With rev-vdW-DF2, we obtain for the reaction N2H4* + F* → NH2NH* + HF* on Ir(211) precovered with 12.8 F per nm² (1.09 nm² cell) (remark: the layer rearranges into a higher form than its reference, and a lower one may exist) a stretched N-H bond length in the TS geometry (bond breaking) of 2.22 Å, a r(H···F) of the newly forming bond in the transition structure of 0.97 Å, an imaginary frequency of the transition state (magnitude, rigid slab) of 296 1/cm, a net charge on the adsorbate at the saddle point (Bader partitioning) of 0.19 e and a ΔE_ZPE‡ for the forward reaction of -0.11 eV. Calculations on NH3* + F* → NH2* + HF* on Rh(111) (11.9 F/nm² precoverage) (surface cell area 1.01 nm²) with rev-vdW-DF2 (remark: the barrier may be too high, as the path starts above the reactants' lowest state; the saddle has no imaginary mode on a rigid slab) yield a stretched N-H bond length in the TS geometry (bond breaking) of 1.59 Å, a r(H···F) of the newly forming bond in the transition structure of 0.98 Å, a net charge on the adsorbate at the saddle point (Bader partitioning) of -0.09 e and a ΔE_ZPE‡ for the forward reaction of -0.12 eV.